Simulation summary

Q: What does mBEEF give for Nb substituting for V in TiV2Co9 in P4/mmm (1 in 8) (remark: doubtful: it includes the strain energy of another functional's geometry)?
A: The substitution energy is 0.19 eV.

Task: estimate the PBEsol+D3(BJ) result for neutral lithium on the antimony site in Li2NaSb in Fm-3m, #225 (32-atom supercell) (remark: doubtful: the moment doesn't fit the electron count, so bands are partly filled on this k-mesh).
Answer: net spin moment of the cell 0.839 μB and largest spin moment on one atom 0.190 μB

Q: What does r²SCAN give for Co4MgSc2Zn in Amm2, #38 (remark: doubtful: the cells may be in different spin or electronic states, so their differences needn't come from the stated change)?
A: The bulk modulus is 132 GPa.

Q: What does HSEsol give for germanium at the niobium position (12-fold site) in Nb5Te4 in I4/m, #87 (sublattice concentration 1/15) (remark: doubtful: the cells may differ in a second way, such as a distortion that only some of them made, so their differences needn't come from the stated change)?
A: The density of states within about 0.4 eV of the Fermi level is 0.211 states/eV per atom.

Task: estimate the HSE06 result for the (11-20) face of CrHfN3Ti in P3m1, #156 (thickness t = 4.6 Å) (remark: not the ground state; doubtful: it includes the strain energy of another functional's geometry).
Answer: surface energy 2.73 J/m²

Task: estimate the r2SCAN+rVV10 result for a neutral germanium vacancy in AgGeRhS4 in Imma, #74 (28-atom supercell).
Answer: computed widest gap near the Fermi level 0.412 eV and computed gap between filled and empty levels 0.000 eV

Q: What does r²SCAN give for a neutral nickel vacancy in AlHf4Ni in P4/mcc, #124 (24-atom supercell)?
A: The mean outward shift of the defect site's first shell of neighbours is 0.015 Å and the largest shift of a host atom is 0.064 Å.

Q: What does r2SCAN+rVV10 give for CaFe4La3O12 in Pm, #6?
A: The density of states within about 0.4 eV of the Fermi level is 0.226 states/eV per atom, the spin polarisation near the Fermi level is 0.44 % and the largest spin moment on one atom is 3.825 μB.

Task: estimate the r²SCAN result for a neutral native mercury interstitial in F6Fr2Hg in Fm-3m, #225 (36-atom supercell, elemental reference states).
Answer: formation energy -5.80 eV

Q: What does PBEsol give for InAl2GaP3Sb in Pm (remark: doubtful: the gap is so narrow that the bands may be inverted)?
A: The hole mass (harmonic mean over directions) is 0.186 m_e.

Task: estimate the r2SCAN+rVV10 result for the (010) surface of Mn3ReO6 in P21/c (10.5 Å film) (remark: not the ground state; doubtful: it includes the strain energy of another functional's geometry).
Answer: surface energy 0.99 J/m²

Task: estimate the PBEsol result for the (110) surface of Ti3Fe2Pd in P4/mmm (10.1 Å film).
Answer: density of states within about 0.2 eV of the Fermi level 0.789 states/eV per atom

Q: What does r²SCAN give for the (110) face of AlHf8 in I4/mmm, #139 (thickness t = 13.2 Å)?
A: The work function is 4.07 eV.

Q: What does r²SCAN give for Al4CdP3SbSe in Pm, #6 (remark: doubtful)?
A: The electron effective mass is 0.37 electron masses.

Task: estimate the vdW-DF result for the (101) face of Cr2La3N6 in I4/mmm, #139 (thickness t = 11.2 Å).
Answer: work function 3.39 eV

Q: What does HISS give for the (11-20) face of CGeSi3 in R-3m, #166 (thickness t = 7.2 Å)?
A: The density of states within about 0.2 eV of the Fermi level is 0.143 states/eV per atom.

Task: estimate the PBEsol result for a neutral nitrogen vacancy (site 1 of 7) in In3N7Sc4 in Imm2, #44 (28-atom supercell, elemental reference states).
Answer: formation energy 2.03 eV

Q: What does vdW-DF give for the (0001) face of Ag3Mg2Sc2 in R-3m, #166 (thickness t = 21.3 Å) (remark: doubtful: it includes the strain energy of another functional's geometry)?
A: The surface energy is 0.72 J/m².

Q: What does r²SCAN give for a neutral interstitial argon atom in ordered Hf0.5Ti0.5I3 in P-31m, #162 (24-atom supercell, elemental reference states) (remark: doubtful: it includes the strain energy of another functional's geometry)?
A: The formation energy is 1.34 eV.

Task: estimate the vdW-DF2 result for a sheet of CoSb2O3Br2 in P-1 (1 layer) (remark: not the ground state).
Answer: magnetic moment 0.38 μB per atom

Q: What does PBEsol give for the (100) face of Cu4MnS5 in I-4, #82 (thickness t = 8.1 Å)?
A: The magnetic moment is 0.10 μB per atom.

Q: What does HSE06 give for LaIrGe2Si in I4mm?
A: The density of states within about 0.2 eV of the Fermi level is 0.261 states/eV per atom.

Task: estimate the r²SCAN result for a (100) film of Ba3Pd7In2 (about 14 Å thick (on the ordered crystal's own axes), with Mg for the outermost In) (remark: doubtful: a label or description may not fit the structure that was computed).
Answer: density of states within about 0.2 eV of the Fermi level 0.402 states/eV per atom

Task: estimate the PBEsol result for FeMn in P-3m1, #164.
Answer: lattice constant a 2.441 Å, lattice constant c 7.792 Å, density 9.150 g/cm³, mean distance to the nearest neighbour 2.386 Å and shortest distance between two atoms 2.386 Å

Task: estimate the r²SCAN result for Sb substituting for Cd in CdSe in Fm-3m (1 in 16).
Answer: lattice constant a 5.713 Å, mean distance from the doped site to its 6 nearest neighbours 2.851 Å and change in volume per atom 0.921 %

Q: What does HSEsol give for the (100) surface of Mg3SnSe4 in I-42m (15.4 Å film)?
A: The electron affinity is 5.43 eV.

Q: What does PBEsol give for a neutral Ga vacancy in La2NiGaO6 in C2/m (40-atom cell, from the pure elements)?
A: The formation energy is 3.93 eV.

Task: estimate the PBEsol result for a neutral vanadium vacancy (8-fold site) in FeMo3V4 in P4/mmm, #123 (32-atom supercell).
Answer: density of states within about 0.4 eV of the Fermi level 0.924 states/eV per atom, spin polarisation near the Fermi level 12.82 %, net spin moment of the cell 1.951 μB and largest spin moment on one atom 1.125 μB

Task: estimate the r2SCAN+SOC result for a neutral Zn-on-W antisite in WZnAl2 in I-4m2 (36-atom cell).
Answer: density of states within about 0.4 eV of the Fermi level 0.192 states/eV per atom

Task: estimate the HSE06 result for a slab model of the (100) surface of AgNiZn4 (~13 Å thick ({001} of the parent tetragonal lattice), outermost Zn replaced by Li) (remark: doubtful).
Answer: work function 2.96 eV

Task: estimate the vdW-DF-C09 result for hafnium at the niobium position (site 3 of 3) in Mo6Nb5Ta in C2/m, #12 (sublattice concentration 1/10) (remark: doubtful: it includes the strain energy of another functional's geometry).
Answer: substitution energy 0.26 eV

Q: What does optB88-vdW give for CGeSi8Sn6 in Cm, #8 (remark: doubtful: it includes the strain energy of another functional's geometry)?
A: The formation energy is 0.29 eV per atom.